## BAs (space group F-43m, #216), isotropic in-plane tensile strain, (111) orientation, out-of-plane lattice spacing optimized
HSE06 on r2SCAN geometries results
remark: on a coarse k-mesh that may miss the band edges
Eg at the highest stress reached with r2SCAN: 0.06 eV